Simulation summary

We ran GGA-PBEsol on monoclinic WGeSi2O8 in No. 12 and found that its ΔEf is -2.17 eV/atom.
When GeSi3O8 in Pmmm (at 5 GPa) is calculated with GGA-PBEsol, the theoretical band gap is 4.13 eV.
When Ga3In2PAs4 in R3m is calculated with PBE+D3(BJ) (remark: doubtful: the cell isn't fully relaxed), the mean atomic volume is 24.8 Å³/atom.
We ran GGA-PBE on rhombohedral RbLaS2 in No. 166 (ε_[0001] = +0.8%, uniaxial) and found that its harmonic average of the effective mass of holes over crystal directions is 0.783 m_0.
When monoclinic Fe3CoMn3 in No. 8 (-1% (100) biaxial strain) is calculated with MACE-MPA-0 (machine-learned potential), the E_strained − E_unstrained is 1.556 meV per atom and the average in-plane normal stress (+ tensile, − compressive) is -2.477 GPa.
We ran GGA-PBEsol on triclinic CsSb2Se4 in No. 2 and found that its harmonic average of the effective mass of holes over crystal directions is 0.571 m_0.
When monoclinic Ga3PAs2 in No. 8 (ε_[010] = +2%, uniaxial) is calculated with GGA-PBE, the theoretical band gap is 0.43 eV.
When VNbO4 in Cmmm is calculated with GGA-PBE, the ΔEf is -2.47 eV/atom.